Formula & Symmetry & Case & Method & Result \\
\hline
SnPt3S8 & - & neutral Sn(Pt) (site 1 of 2) in a sheet, supercell of 36 atoms & HSE03+SOC & ionization energy 6.75 eV \\
SrBiAs(001) surface & No. 63 & film 10.8 angstroms in thickness & r2SCAN & work function 3.69 eV \\
HoVO4 & I41/amd & (110) surface, 10.0 Å film & HSE06 & ionization energy 8.65 eV \\
Te4Bi3AsCl4 & Cm & - & rVV10 & electron effective mass 0.26 electron masses \\